DFT results

DFT-r2SCAN gives a neutral Cu vacancy in LaCuAuGe2 (space group I-4m2) (25-atom cell) a density of states within about 0.4 eV of the Fermi level of 0.311 states/eV per atom. DFT-HSE06 gives the (101) surface of U2N2Te (space group I4/mmm) (3.7 Å film) an ionization potential of 3.01 eV. r2SCAN+rVV10 predicts that the (010) face of Ni2AuAgSn4 (space group C2/m, No. 12) (4.1 Å thin film) has a work function of 4.59 eV. DFT-PBEsol gives the (11-20) face of LaNi2In (space group R-3m, No. 166) (8.8 Å thin film) a work function of 3.76 eV. DFT-HSE06 gives CaLaPd4Ga2 (space group P-6m2, No. 187) a theoretical band gap of 0.00 eV. DFT-PBEsol predicts that Sc4MnCrCo6 (space group C2/m, No. 12) has a density of states within about 0.4 eV of the Fermi level of 0.705 states/eV per atom, a spin polarisation near the Fermi level of 48.21 %, a largest spin moment on one atom of 3.084 μB and an energy of mixing from Sc2MnCo3 and Sc2CrCo3 in the P-3m1 structure of 1.002 meV/atom. AM05 predicts that an As dopant on a Te site in Sc2GeTe (space group R-3m, No. 166) (1 out of 7) has a density of states within about 0.4 eV of the Fermi level of 0.316 states/eV per atom. DFT-HSE06 gives Ir3Cu (space group P4/mmm) a density of states within about 0.4 eV of the Fermi level of 0.586 states/eV per atom. PBEsol+DMFT predicts that a nanosheet of MoVSeTe3 (space group C2/m, No. 12) (2-layer slab) has a largest lasting moment of a d shell in the paramagnet of 0.522 μB, a largest instantaneous moment of a d shell of 1.942 μB and a mass enhancement of the quasiparticles of 1.382. DFT-r2SCAN predicts that Cd2OSe (space group I-42d) has a lattice constant a of 5.610 Å and a lattice constant c of 10.96 Å. DFT-PBEsol predicts that a Cd dopant on an Ag site (site 2 of 2) in LaAg5F8 (space group I-4m2, No. 119) (1 out of 10) has a theoretical widest gap near the Fermi level of 0.554 eV and a theoretical gap between filled and empty levels of 0.000 eV. PET-OMAD-S (machine-learned potential) gives trigonal K2SiH6 a lowest optical phonon at the zone centre (negative if imaginary) of 108.7 cm⁻¹. PBEsol+DMFT predicts that NiCuSn2 (space group P-3m1) has a largest lasting moment of a d shell in the paramagnet of 0.057 μB and a largest instantaneous moment of a d shell of 0.949 μB. vdW-DF predicts that an Au dopant on an Ag site in NbMo5PtAg (space group Pmm2, No. 25) (1 out of 4) (remark: doubtful: it includes the strain energy of another functional's geometry) has a substitution energy of -0.84 eV. SG4 predicts that the (100) surface of V5Ge (space group Cmmm) (10.3 Å film) (remark: doubtful: it includes the strain energy of another functional's geometry) has a surface energy of 2.65 J/m². DFT-PBEsol predicts that an In dopant on a Sn site in Ti3Sn (space group Pm-3m, No. 221) (1 out of 8) has a substitution energy of 0.62 eV. HISS gives the (110) face of Fe5O8 (space group C2/m, No. 12) (4.8 Å thin film) (remark: doubtful: this k-mesh is coarse for a metal) an electron affinity of 5.15 eV. DFT-PBEsol predicts that In substituting for Ag (site 3 of 3) in CaAg6Al6 (space group C2/m) (1 in 12) (remark: doubtful) has a substitution energy of 0.79 eV. HISS predicts that the (100) face of ZrTiCu (space group P4/nmm, No. 129) (7.6 Å thin film) has a density of states within about 0.2 eV of the Fermi level of 0.637 states/eV per atom. BEEF-vdW gives MnRuFeGa (space group R3m, No. 160) a density of states within about 0.4 eV of the Fermi level of 0.629 states/eV per atom and a largest spin moment on one atom of 2.427 μB. BEEF-vdW predicts that Ta7Mo (space group P4/mmm, No. 123) has a density of states within about 0.4 eV of the Fermi level of 1.218 states/eV per atom. DFT-PBEsol gives a Cd dopant on a Rh site in CsCl-type RhIn (space group Pm-3m, No. 221) (1 out of 16) a density of states within about 0.4 eV of the Fermi level of 0.527 states/eV per atom. DFT-r2SCAN gives the (010) face of NiCo2Se4 (space group C2/m, No. 12) (3.5 Å thin film) (remark: doubtful: it includes the strain energy of another functional's geometry) a surface energy of 0.41 J/m². r2SCAN+rVV10 gives a H dopant on an O site (site 1 of 4) in Ba2ZnO3 (space group C2/c, No. 15) (1 out of 12) a theoretical widest gap near the Fermi level of 3.061 eV and a theoretical gap between filled and empty levels of 0.000 eV.